Simulation summary

Task: estimate the the RPA on formation and cohesion (on PBEsol's orbitals) result for wurtzite CuH.
Answer: RPA-calculated E_form 0.14 eV atom⁻¹ and atomisation energy per atom within the random phase approximation (RPA) 2.64 eV atom⁻¹
In experiments on it, the formation enthalpy is 5.1 kcal/mol (298 K).

Task: estimate the PBE result for RbKAu2 (I41/amd).
Answer: ΔE_f -0.25 eV atom⁻¹

Task: estimate the r²SCAN result for Al3Ba2Si (P-6m2, No. 187).
Answer: mean atomic volume 29.7 Å^3/atom

Q: What does r²SCAN give for TiRhBe4 (Cmmm)?
A: The ΔE_f is -0.36 eV atom⁻¹.

Task: estimate the HSE06 result for stibnite Sb2S3 (Pnma, No. 62).
Answer: calculated direct band gap 2.01 eV
Measurements on it find a smallest direct gap of 1.72 eV (single crystal, direct, optical absorption).

Task: estimate the vdW-DF-cx result for TiCl (P-3m1, No. 164).
Answer: ΔE_f -1.25 eV atom⁻¹

Q: What does PBE give for AlLa3 (Fm-3m, No. 225)?
A: The crystal density is 5.95 g cm⁻³, the decomposition energy ΔE_d (compound minus competing phases) is 171 meV atom⁻¹, the E_coh per atom is 4.07 eV atom⁻¹ and the DOS at the Fermi level is 1.64 per eV per atom.
In the lab, AlLa3 (hexagonal, P63/mmc) shows a density of 5.971 g/cm³ (X-ray density).

Q: What does r2SCANh give for Tl2CoPdF6 (P4/mmm)?
A: The calculated direct band gap is 2.62 eV and the crystal density is 7.62 g cm⁻³.

Q: What does r2SCAN+rVV10 give for AuLiSe (Cmme, No. 67)?
A: The mean atomic volume is 21.2 Å^3/atom.

Q: What does r2SCAN+rVV10 give for AuCsI2Br (I4/mmm, No. 139)?
A: The ΔE_f is -0.89 eV atom⁻¹.

Q: What does HSE06 give for K2Pt3S4 (Fddd)?
A: The calculated energy gap is 2.54 eV.

Task: estimate the r²SCAN result for Mn2LiSb2 (P-3m1, No. 164).
Answer: maximum magnetic moment on an individual atom 4.07 Bohr magnetons, magnetization 0.00 T, abs(P(E_F)) 0.0 % and energy advantage of parallel spin alignment over the best alternative arrangement -56 meV per magnetic atom

Q: What does r²SCAN give for ordered Zr3Sn0.5Si0.5 (Pm-3, No. 200)?
A: The mean atomic volume is 21.2 Å^3/atom.

Task: estimate the r²SCAN result for Be8Fe4Sc (I4/mmm, No. 139).
Answer: crystal density 4.12 g cm⁻³, decomposition energy ΔE_d (compound minus competing phases) 244 meV atom⁻¹, E_coh per atom 4.06 eV atom⁻¹ and DOS at the Fermi level 0.46 per eV per atom

Task: estimate the r²SCAN result for MgYSi (P-62m, No. 189).
Answer: ΔE_f -0.56 eV atom⁻¹

Q: What does r²SCAN give for NiWB (Cmcm, No. 63)?
A: The magnetic moment per atom is 0.00 μB per atom.

Task: estimate the r2SCAN+rVV10 result for KNbCl6 (I-4).
Answer: min. optical phonon freq. (Γ point) 30 cm⁻¹ and highest zone-centre vibrational wavenumber excluding the longitudinal-optical (LO) shift 368 cm⁻¹

Q: What does r2SCAN+rVV10 give for HfCl2 (Pnma, No. 62)?
A: The mean atomic volume is 21.8 Å^3/atom.

Task: estimate the HSE06 result for Zn2BiKTe4 (P-3m1, No. 164).
Answer: calculated energy gap 1.85 eV

Q: What does r²SCAN give for SiNF (P213, No. 198)?
A: The ΔE_f is -1.95 eV atom⁻¹.

Task: estimate the PBEsol+DMFT at 600 K result for CoMgH3 (R-3c, No. 167) (double counting: following, kelvin: 600).
Answer: share of the density of states projected onto magnetic ions at the poorer gap edge in dynamical mean-field theory (0 if there is no gap or a wide band sets it) 0.0 %

Task: estimate the r²SCAN result for GdRh5In4 (P4/m).
Answer: ΔE_f -0.60 eV atom⁻¹

Task: estimate the HSE06 result for Cs2TeF6 (Fm-3m, No. 225).
Answer: calculated energy gap 5.45 eV

Q: What does PBE linear response, mean field give for K2NiF4-type FeSr2O4 (transition: Curie)?
A: The mean-field Curie temperature from linear-response theory is 986 K.

Q: What does r²SCAN give for BeCa2Si2 (Cmcm, No. 63)?
A: The bulk elastic modulus is 60 GPa.

Task: estimate the r2SCAN+rVV10 result for CdBa2As2 (Cmc21, No. 36).
Answer: calculated energy gap 0.78 eV

Q: What does r2SCAN+U give for VRbF3 (Pm-3m, No. 221)?
A: The maximum magnetic moment on an individual atom is 2.28 Bohr magnetons, the magnetization is 0.00 T and the energy advantage of parallel spin alignment over the best alternative arrangement is -32 meV per magnetic atom.

Task: estimate the r2SCAN+U result for LiCrF4 (P21/c).
Answer: magnetic moment per atom 0.00 μB per atom

Task: estimate the PBE result for GdRb3F6 (P21/c, No. 14).
Answer: maximum magnetic moment on an individual atom 6.79 Bohr magnetons, magnetization 0.37 T and energy advantage of parallel spin alignment over the best alternative arrangement 0.0 meV per magnetic atom

Task: estimate the r²SCAN result for In2HgK2O5 (P-1, No. 2).
Answer: bulk elastic modulus 65 GPa

Task: estimate the HSE06 result for open-framework Si (Si24).
Answer: calculated energy gap 1.03 eV
As measured, it has a band gap of 1.35 eV (Si24, quasi-direct).

Q: What does HSE06 give for CsRbO (Pnma)?
A: The calculated direct band gap is 3.57 eV.